[PBEsol] TiSi2 in Fddd, orthorhombic, magnesium incorporated on the silicon sublattice, lattice parameters ordered a < b < c (remark: not checked against measurements): relative formation energy of Mg (most stable site = 0) under extreme Ti-rich conditions, at which a native defect forms at no energy cost = 0.00 eV, relative formation energy of Mg (most stable site = 0) under extreme Si-rich conditions, at which a native defect forms at no energy cost = 3.09 eV, ΔEf relative to the most stable Mg site (midpoint chemical potentials) = 0.44 eV